DFT results

With r²SCAN+rVV10, we obtain for C4H12N2NiO6S2 in P2_1/c, No. 14 a hole effective mass m_h* at 22° from [100] of 4.8 m_e, a hole effective mass along the b axis of 6.2 m_e and a hole effective mass m_h* at 14° to the [101] axis of 17 m_e.
With hybrid DFT (HSE06), we obtain for AuO6Tm3 in P-1, No. 2 (remark: 4f levels left out) a theoretical E_g of 3.58 eV.